Calculated properties

PtS2 (P-3m1, #164), atomically thin sheet, 1-layer
functional: DFT-PBEsol
ionization potential: 6.18 eV

CdI2-type H2ZnO2, atomically thin sheet, 2L
functional: HSE06@PBE
ionization potential: 5.39 eV

GaAlO3 (R3m, #160), (11-20) surface, d_slab = 10.8 Å
functional: HSE06@PBE
ionization potential: 8.11 eV

Ga2NP (P3m1), (11-20) surface, 7.0 Å film
functional: DFT-r2SCAN
ionization potential: 5.54 eV

Bi4TeS5, atomically thin sheet
functional: DFT-PBEsol
ionization potential: 6.39 eV

zinc blende CdSe, (110) surface, d_slab = 12.9 Å
functional: DFT-PBE
ionization potential: 5.60 eV
experiment: CdSe (wurtzite, P63mc): ionisation energy 6.62 eV ((110) face, photothreshold)

AgTaS3 (Cmcm, #63), (110) surface, d_slab = 9.9 Å
functional: rev-vdW-DF2
ionization potential: 5.69 eV

Sn3GeSe8 (P2/m, #10), atomically thin sheet, 1-layer
functional: r²SCAN+D3(BJ)
ionization potential: 6.18 eV

WMoSe4 (C2/m, #12), atomically thin sheet, 1-layer
functional: HSE06@PBE
ionization potential: 5.34 eV

matlockite-type SrFCl, (100) surface, d_slab = 6.2 Å
functional: vdW-DF2
ionization potential: 7.08 eV

rhombohedral CrCl3, atomically thin sheet, 2L
functional: DFT-HSE06
ionization potential: 8.41 eV

MoSSe (P-3m1), sheet, 3 layers
functional: DFT (LDA)
remark: doubtful
ionization potential: 4.81 eV

NaNCO (R3m, #160), (11-20) surface, d_slab = 3.5 Å
functional: LAK
ionization potential: 6.90 eV

SnSb2Te4 (R-3m), sheet, 2 layers
functional: DFT (LDA)
ionization potential: 4.80 eV

WMoS4 (Cm, #8), atomically thin sheet, 1-layer
functional: PBE+D3(BJ)
ionization potential: 5.78 eV

chalcopyrite CuGaSe2, (110) surface, d_slab = 5.9 Å
functional: DFT-PBEsol
ionization potential: 5.33 eV